First-principles data

Q: What does rev-vdW-DF2 give for the band of the C-C stretch of CH3 bonded to C (mixed with the symmetric N-C stretch of CH bonded to two C and N; Ru-N stretch of N bonded to two C and Ru; the 4th highest in wavenumber of 4 such; one mode per cell) at the reacting site after the step SiH3(NiPr2) → SiH3* + NiPr2* on pristine Ru(0001) (1.0 nm² supercell) (remark: the product may have lower forms)?
A: The average length of the stretching bonds is 1.534 Å.

Task: estimate the rev-vdW-DF2 result for the reaction SiCl4* → SiCl3* + Cl* on Co/Si-terminated CoSi(100) precovered with 3.4 CH2CHCH2 per nm² (1.17 nm² cell) (remark: the layer rearranges into a higher form than its reference, and a lower one may exist).
Answer: chlorine-silicon distance in the activated complex (bond being broken) 2.57 Å, ν‡ (magnitude of the imaginary frequency, fixed slab) 56 cm^-1, net Bader charge of the adsorbate at the transition state -0.71 e and zero-point vibrational energy correction to the forward reaction barrier -0.05 eV

Task: estimate the r²SCAN result for O-site S next to Hf-site Ba in monoclinic hafnium(IV) oxide [P2$_1$/c, No. 14] (net charge 0, at the O lattice position having 3 Hf atoms 2.04 to 2.14 Å away) (remark: such values missed their lab check).
Answer: oxygen 1s initial-state core-level shift (CLS) in binding energy with respect to the pristine crystal, for the one atom with the lower value among 2 inequivalent types 4.8 Å from the center of the defect -0.52 eV and initial-state chemical shift of the oxygen 1s binding energy, referenced to the perfect lattice, for the atom with the higher value of 2 distinct kinds lying 4.8 Å from the centre of the defect 0.40 eV

Q: What does LAK on r²SCAN geometries give for an O atom (of a hydroxyl; neighbours In at 2.12 Å (which has 6 O), In at 2.17 Å (5 O); H at 0.970 Å; 0.97 Å from the defect) at interstitial H (charge -1; as a hydroxyl; nearest metals In at 2.6 Å, In at 2.6 Å, Zn at 2.8 Å, In at 2.9 Å and Zn at 3.1 Å) in amorphous In-Ga-Zn oxide (In:Ga:Zn = 2:1:2) (remark: such values missed their lab check; a learned potential made the glass; it may ionize in a larger cell; metals trap two of the electrons, and in HSE06 such forms are almost never as stable as charge +1)?
A: The NQCC C_Q for ¹⁷O is -6.88 MHz and the asymmetry parameter of the nuclear quadrupole interaction is 0.55.

Task: estimate the HSE06-D3(BJ)//r²SCAN+rVV10 result for the reaction O-H* + SiHMe(OEt)2 → O-SiHMe(OEt)* + EtOH (first ligand exchange) on hydroxylated α-Al$_2$O$_3$ (0001) with a bridging OH density of 15.3 nm⁻² (1.37 nm² surface cell).
Answer: theoretical pre-reaction bandgap of the thin slab with surface states included 5.65 eV, vacuum-referenced highest occupied level of the unreacted slab -6.32 eV, lowest unoccupied orbital energy of the unreacted slab on the vacuum scale -0.67 eV, theoretical E$_{gap}$ (thin slab, incl. surface states, TS) 5.23 eV, theoretical thin-slab band gap including surface states after the reaction and removal of any gaseous product 5.73 eV and highest occupied orbital energy E$_{HOMO}$ of the reacted slab (vacuum level at zero, any gaseous product desorbed) -6.37 eV

Task: estimate the HSE06 result for a Ge vacancy near the interface of SiO2 on Si0.75Ge0.25(001) strained to Si (6.1 Å into the Si0.75Ge0.25 from interface 2, at a site bonded to 1 Ge + 3 Si) (remark: one site in one model; a nearby site is lower; a lower state of another sort isn't counted; not converged with the cell's size; this method missed its lab check; includes rebonding).
Answer: vertical transition level relative to the valence band maximum of Si$_{0.75}$Ge$_{0.25}$, q = -1 → -2 1.05 eV, reorganisation energy released in charge state -2 after vertical charge transition from -1 0.30 eV, vertical transition level relative to the valence band maximum of Si$_{0.75}$Ge$_{0.25}$, q = -2 → -1 0.47 eV, reorganisation energy released in charge state -1 after vertical charge transition from -2 0.28 eV and mass-weighted displacement ΔQ between charge states -1 and -2 8.2 amu^½ Å

Task: estimate the r²SCAN result for an O atom (bonded to 2 In and 1 Zn; to 3 In and 1 Zn without the defect; 3.88 Å from the defect) at interstitial H (charge +1; as a hydroxyl; nearest metals Zn at 2.4 Å, Ga at 2.4 Å, In at 2.4 Å, In at 2.5 Å and Zn at 2.6 Å) in amorphous indium gallium zinc oxide with an atomic ratio of In:Ga:Zn = 5:1:3 (remark: such values missed their lab check; a learned potential made the glass).
Answer: NQCC C_Q for ¹⁷O 3.91 MHz and asymmetry parameter of the nuclear quadrupole interaction 0.59

Task: estimate the HISS result for Ga-site Ta in beta-gallium sesquioxide [C2/m, No. 12] (Ga site surrounded by 6 O atoms averaging 2.00 Å away, m$_{tot}$(q = +2) = 0 μB, m$_{tot}$(q = +1) = 1 μB) (remark: the host also self-traps holes; such values missed their lab check).
Answer: emission FWHM at 0 K for hole capture in charge state +1 0.59 eV

Task: estimate the RPBE//rev-vdW-DF2 result for the reaction IrF6* → IrF5* + F* on Si-terminated IrSi(011) (axes b < a < c) precovered with 7.6 Cl per nm² (1.57 nm² cell) (remark: the barrier may be too high, as the path starts above the reactants' lowest state; the layer rearranges into a higher form than its reference, and a lower one may exist; any barrier to entering the layer is left out; the saddle is mainly another motion than the bond's breaking).
Answer: apparent activation barrier, referenced to the gas-phase reactant -0.01 eV

Task: estimate the ωB97X-D3(BJ) result for gaseous SbCl3(OMe2)⁺ (doublet, cation of: trichloro(dimethyl ether)antimony).
Answer: zero-point vibrational energy 2.337 eV

Task: estimate the r²SCAN+rVV10 result for a C atom (in C4H9O; bonded to 3 H and C; one of 3 alike) of reacted tBuOH (split into C4H9O (on Zr) and H (on O)) on bare monoclinic ZrO2(-111) (coverage 0.75 per nm²) (remark: other products may be lower).
Answer: d_C-H 1.09 Å, d(C–C) 1.52 Å and Δz above the uppermost heavy atom of the adsorbate-free surface 3.0 Å

Q: What does r²SCAN give for a Ga atom (bonded to 6 O; to 5 O without the defect; 2.53 Å from the defect) at an O vacancy holding two H (charge +2; as one H on metal and a hydroxyl; the missing O was bonded to 1 In, 1 Ga and 2 Zn; nearest metals Zn at 1.9 Å, Zn at 2.0 Å, Ga at 2.2 Å, In at 2.4 Å and Ga at 3.5 Å) in amorphous indium gallium zinc oxide with an atomic ratio of In:Ga:Zn = 1:4:1 (remark: not checked against measurements; a learned potential made the glass; the structure isn't a minimum in HSE06; without the cell's charged background, about 0.2 eV higher per unit of positive charge; with the core hole its sign may differ)?
A: The initial-state Ga 1s binding energy relative to the average for gallium in the defect-free film is 0.43 eV and the Ga 1s binding energy shift in the initial-state approximation, relative to the same atom without the defect is 0.39 eV.

Task: estimate the r²SCAN result for an In atom (bonded to 5 O; 2.41 Å from the defect) at interstitial H (charge +1; as a hydroxyl; nearest metals In at 2.4 Å, Zn at 2.5 Å, In at 2.6 Å, In at 2.7 Å and In at 3.0 Å) in amorphous indium gallium zinc oxide with an atomic ratio of In:Ga:Zn = 5:1:6 (remark: such values missed their lab check, which had only other elements; a learned potential made the glass).
Answer: QCC C_Q for In-115 49 MHz and asymmetry parameter of the nuclear quadrupole interaction 0.72

Q: What does rev-vdW-DF2 give for an ordered monolayer of the phosphonic acid C18H39O3P (R-PO(OH)2 → RPO3* + H2, R = octadecyl) on clean tantalum (110) surface (surface density 4.35 molecules per nm², 1 in each cell) (remark: this kind of calculation missed its lab check; such changes were mostly too negative)?
A: The ΔΦ is -2.15 eV.

Task: estimate the r²SCAN on HSE06 geometries result for La-site Cu in hexagonal lanthanum sesquioxide [P$\bar{3}$m1, No. 164] (charge +1, spin 1/2, about C1 symmetry, nucleus: Cu with 4 O at 1.84 to 1.88 Å and 2 La at 3.21 Å, part of the defect, 3.65 Å from the atom with the most spin) (remark: not checked against measurements; a lower, rearranged state exists).
Answer: e²Qq/h for ⁶³Cu 58.4 MHz

Task: estimate the LAK on r²SCAN geometries result for an O atom (bonded to 3 Zn; 3.96 Å from the defect) at interstitial H (charge -1; as a hydroxyl; nearest metals Ga at 2.4 Å, Zn at 2.5 Å, Zn at 2.5 Å, Zn at 2.7 Å and Zn at 2.7 Å) in gallium zinc oxide (amorphous, 1 Ga per 2 Zn) (remark: such values missed their lab check; a learned potential made the glass; metals trap two of the electrons, and in HSE06 such forms are almost never as stable as charge +1; includes a lasting rearrangement of the glass).
Answer: NQCC C_Q for ¹⁷O 4.27 MHz

Q: What does PBE0-D3(BJ) on r²SCAN+rVV10 geometries give for the reaction Si-O + HCl → Si-Cl + H-O of one molecule with one Si-O bond in HfSiO$_4$ in non-crystalline form (mean value for 3 representative bonds) (remark: the same calculation in r2SCAN+rVV10 missed its lab check on reaction energies; a learned potential made the glass; the search is unsure in glasses with a metal; many such bonds gave no path; at some sites the attacked bond doesn't fully break)?
A: The energy change on reaction, starting from the free gas and the gas-free glass (negative when favoured) is 1.14 eV.

Task: estimate the PBEsol result for the band of the symmetric C-H stretch of CH2 bonded to C and Ir (mixed with the antisymmetric C-H stretch of CH3 bonded to C; one mode per cell) at the reacting site before the step ZnEt* → Zn* + Et* (earlier: ZnEt2 dissociates at its bond to Et) on pristine Ir(111) (1.0 nm² supercell).
Answer: average length of the stretching bonds 1.105 Å

Q: What does r²SCAN give for a Zn atom (bonded to 3 O; to 4 O without the defect; 2.43 Å from the defect) at interstitial H (charge -1; as a hydroxyl; nearest metals Zn at 2.4 Å, Zn at 2.4 Å, Zn at 2.4 Å, Zn at 2.6 Å and Zn at 2.7 Å) in indium zinc oxide (amorphous, 1 In per 5 Zn) (remark: such values missed their lab check; a learned potential made the glass; metals trap two of the electrons, and in HSE06 such forms are almost never as stable as charge +1; includes a lasting rearrangement of the glass)?
A: The zinc-67 quadrupolar coupling C_Q is 24.0 MHz and the asymmetry parameter of the nuclear quadrupole interaction is 0.44.

Q: What does HSE06 give for Zn-site Ti in zinc-blende ZnS [F$\bar{4}$3m, No. 216] (μ$_{tot}$(q = +1) = 1 μB, μ$_{tot}$(q = 0) = 2 μB) (remark: such values missed their lab check)?
A: The FWHM at 0 K of the luminescence from electron capture by a centre of charge +1 is 0.26 eV and the emission FWHM at 0 K for hole capture in charge state 0 is 0.26 eV.

Q: What does transition-state theory with Eckart tunneling on ωB97M-V//ωB97X-D3(BJ) give for the gas-phase protolysis SiH(N(CH3)2)3 + PH3 → CH3N(CH3)Si(N(CH3)2)(PH2)N(CH3)CH3 + H2 (remark: this method missed its lab check on rates)?
A: The log10 per-collision reaction probability (HPL, 100 °C) is -39.8, the log10 per-collision reaction probability (HPL, 200 °C) is -32.5, the log10 per-collision reaction probability (HPL, 300 °C) is -27.7 and the log10 per-collision reaction probability (HPL, 400 °C) is -24.2.

Task: estimate the ωB97M-V//ωB97X-D3(BJ) result for Cu(iPr-amd) + H → Cu(CH$_3$CH(CH$_2$)NC(CH$_3$)NCH(CH$_3$)CH$_3$) + H$_2$ in the gas phase (iPr-amd: N,N'-diisopropylacetamidinate) (remark: this method missed its lab check on transition metals' reaction enthalpies).
Answer: Gibbs free energy change for the reaction at 400 °C and 1 bar -42.3 kJ mol⁻¹

Task: estimate the HSE06-D3(BJ)//r²SCAN+rVV10 result for the etch step (*N)SiF3 + H2O(g) → *NH + SiF3(OH)(g) (H2O breaking the last Si-N back bond; once the site has reacted with 2 HF; the site also has a dative bond to *NH2) on (10$\bar{1}$0) surface of β-Si$_3$N$_4$ terminated by NH$_2$ (4.5 nm⁻²) and NH (4.5 nm⁻²) (1.32 nm² supercell) (remark: r2SCAN+rVV10 missed its lab check on barriers; a higher saddle may lie on the way; the by-product is still bonded).
Answer: ΔE‡_rev (adsorbed products → TS) 1.30 eV and overall E$_a$ (max. rise from any state to a later one, incl. desorption) 1.10 eV

Q: What does HSE06-D3(BJ)//r²SCAN+rVV10 give for the reaction O-AlH2(NMe3)* + NH3 → O-AlH(NH2)(NMe3)* + H2 (co-reactant's ligand exchange; following O-H* + AlH3(NMe3) → O-AlH2(NMe3)* + H2; the grafted Al is bonded to one O of the surface) on (101)-oriented alpha-cristobalite SiO$_2$ with a silanol number of 4.9 OH/nm2 (all single silanols) (1.63 nm² surface cell)?
A: The theoretical pre-reaction bandgap of the thin slab with surface states included is 6.48 eV, the vacuum-referenced highest occupied level of the unreacted slab is -7.30 eV, the lowest unoccupied orbital energy of the unreacted slab on the vacuum scale is -0.82 eV, the theoretical E$_{gap}$ (thin slab, incl. surface states, TS) is 5.62 eV, the theoretical thin-slab band gap including surface states after the reaction and removal of any gaseous product is 6.12 eV and the highest occupied orbital energy E$_{HOMO}$ of the reacted slab (vacuum level at zero, any gaseous product desorbed) is -6.84 eV.

Task: estimate the HSE06 ΔSCF result for a Zn atom (bonded to 3 O at 2.00 to 2.05 Å and 1 Zn at 2.78 Å; 1.7 Å from the defect's centre; 1.4 Å into the amorphous InGaZn4O7 from the interface) at an O vacancy (charge 0; 2.2 Å into the amorphous InGaZn4O7 from the interface) in a stack of amorphous Al2O3 on amorphous InGaZn4O7 (remark: atoms' shifts narrowly missed their lab check; one small model of the interface).
Answer: E$_B$(Zn 2p, with defect) − E$_B$(Zn 2p, same atom without defect) 0.17 eV

Q: What does r²SCAN give for a Zn atom (neighbours O at 1.94, 1.95, 1.98 and 2.35 Å; nearest metal Ga at 2.87 Å; 1.92 Å from the defect) at an O vacancy with one H 3.1 Å away (charge 0; as H on metal; the missing O was bonded to 1 In, 1 Ga and 2 Zn; the metals nearest to the vacant site are Zn at 1.9 Å, In at 2.2 Å, In at 2.4 Å, Ga at 2.7 Å and Ga at 3.4 Å) in amorphous indium gallium zinc oxide with an atomic ratio of In:Ga:Zn = 4:2:3 (remark: not checked against measurements; a learned potential made the glass; it may ionize in a larger cell; the isotropic part lacks core polarization; this form is never the stable one in HSE06)?
A: The isotropic HFCC of ⁶⁷Zn is 75.8 MHz, the smallest-magnitude principal value of the ⁶⁷Zn hyperfine tensor is 72.3 MHz, the ⁶⁷Zn hyperfine principal value (intermediate in magnitude) is 73.4 MHz and the ⁶⁷Zn hyperfine principal value (largest in magnitude) is 81.8 MHz.

Task: estimate the RPBE ΔSCF on r²SCAN+rVV10 geometries result for a C atom (in C4H12NSi; bonded to 3 H and C; one of 3 alike) of the adsorbed product of the step SiH2(NHtBu)2 → SiH2(NHtBu)* + NHtBu* on clean TiN(100) (coverage = 0.86/nm2) (remark: its lab check passed, but had no case like this; the program warned about the relaxation's electronic state; the product may have lower forms; the hole is probably overscreened in this small cell).
Answer: C 1s binding energy (referenced to the Fermi level, calibrated to one measured line) 286.22 eV

Q: What does HSE06 on r²SCAN+rVV10 geometries give for wurtzite AlN with Mg on 12.5% of the cation sites and compensating vacancies on 4.17% of the N sites (stress-free, one quasi-random Al42Mg6N46 cell, uniform polarization reversal through the layered hexagonal structure)?
A: The theoretical E$_g$ (at the transition state) is 0.96 eV.

Task: estimate the r²SCAN+rVV10//rev-vdW-DF2 result for AlI$_3$ on EtCp-covered Al/Ni-terminated NiAl(110) (3.0 EtCp per nm²) (1.64 nm² surface supercell) (remark: the same calculation in rev-vdW-DF2 missed its lab check on clean surfaces; an adsorbed state may be short-lived; it may split as it lands).
Answer: adsorption energy (negative values indicate binding) -1.69 eV

Q: What does r²SCAN ΔSCF on r²SCAN+rVV10 geometries give for a C atom (in C2H5; bonded to 2 H and C, and to Zn of the surface) of reacted AlEt3 (split into C4H10Al (on O) and C2H5 (on Zn)) on hydroxylated wurtzite ZnO(0001) surface with 5.6 OH per nm² in bridge sites (coverage = 0.92/nm2) (remark: not checked against measurements; the slab has an unscreened polarization field; other products may be lower)?
A: The ΔE$_B$(C 1s) with C bonded to 2 H, C and Al in gas-phase AlEt3 as zero is -2.87 eV, the initial-state contribution to the C 1s core-level shift relative to C bonded to 2 H, C and Al in gaseous AlEt3 is -1.25 eV and the final-state (screening) contribution to the C 1s core-level shift relative to C bonded to 2 H, C and Al in gaseous AlEt3 is -1.62 eV.

Task: estimate the HSE06 on r²SCAN geometries result for a Zn atom (bonded to 5 O at 1.99 to 2.25 Å) in gallium zinc oxide (amorphous, 1 Ga per 5 Zn) (defect-free, melt-quenched sample 3) (remark: such values missed their lab check; a learned potential made the glass).
Answer: zinc-67 quadrupolar coupling C_Q 25.3 MHz

Task: estimate the PBEsol result for rock-salt ZnO with 8.33% Ga substitution and 4.17% compensating cation vacancies (both per cation site) (zero stress, one Zn$_{42}$Ga$_4$O$_{48}$ special quasirandom structure (SQS)) (remark: the same calculation in r2SCAN+rVV10 missed its lab check).
Answer: ΔE vs. wurtzite (B4) 168.0 meV per formula unit